Computed values

TiHfZrTaSe₈ in No. 8 (under 4 GPa) was studied in DFT-LDA, where its density of states within about 0.4 eV of the Fermi level equals 0.365 states/eV per atom.

Within DFT (PBEsol), Mg₃LuAl₂N₃O₃ in No. 12 (remark: doubtful) is found to have a hole mass (harmonic mean over directions) of 0.447 m_e.

Within PET-OMAD-S (machine-learned potential), Hf₅As₄ in No. 87 is found to have a bulk modulus of 82 GPa.

Within SevenNet-0+D3(BJ) (machine-learned potential), Sc₄InAl₂N₇ in No. 166 (under 3 GPa) is found to have a volume of 10.4 Å³ per atom.

Mg₃Hg₂S₄Te in No. 44 was studied in WC (remark: doubtful: it includes the strain energy of another functional's geometry), where its energy of formation equals -0.97 eV per atom.

HfMnAuRh in No. 216 (with the lattice vectors of HfMnIrRh) was studied in DFT (PBEsol), where its net moment equals 1.04 μB per atom.

Within DFT (PBEsol), TaNb₂Mo₃ in No. 10 (-1.5% biaxial strain in (001), no Poisson relaxation) is found to have a density of states within about 0.2 eV of the Fermi level of 0.599 states/eV per atom, an energy relative to the unstrained cell of 13.35 meV/atom and a mean in-plane stress, positive in tension of -8.423 GPa.

MnIr2Ge in Fm-3m was studied in TM, where its energy of formation equals -0.26 eV per atom.

Li₂YScSe₄ in No. 10 was studied in DFT (PBEsol) (remark: doubtful), where its mean electron mass equals 0.48 electron masses.

Within DFT (PBEsol), CuHg₂GaS₄ in No. 40 is found to have a volume of 21.5 Å³ per atom.

Within LDA (VWN), MgHfN₂ in No. 141 is found to have a calculated band gap of 0.61 eV.

Within HSE06 hybrid DFT, NbW₄V₅ in No. 123 (with the lattice vectors of NbW₄Mo₅) is found to have a calculated band gap of 0.00 eV.